formula; space group; functional; result
AgPtTeO6; C2/c; r2SCAN; mean local plus induced spin moment per Ag atom 0.82 μB
tetragonal Ca2MnF6; P42/mnm; r²SCAN+U; mean local plus induced spin moment per Mn atom 5 μB
Rb2KWF6; Fm-3m; r²SCAN+U; mean local plus induced spin moment per W atom 3 μB
Rb2WBr6; C2/m; r²SCAN+U+rVV10; mean local plus induced spin moment per W atom 2 μB